Simulation summary

Calculations on orthorhombic AgGaP2S6 [Pbca] with r²SCAN+rVV10 yield a bulk modulus K of 21 GPa.

With r²SCAN, we obtain for PbMoO4 [I41/amd] a formation energy per atom of -1.93 eV per atom. In experiments on PbMoO4 (wulfenite, I41/a), the formation enthalpy is -1051.9 kJ/mol, or -1.817 eV/atom (298.15 K).

Calculations on a (011)-oriented surface of monoclinic ordered Tl3CdBr1.5Cl3.5 [Pm] with r²SCAN+rVV10 yield a surface energy σ of 0.32 J m-2.

With r²SCAN+U, we obtain for LiMg5NiScO8 [P4/mmm] a formation energy per atom of -2.87 eV per atom.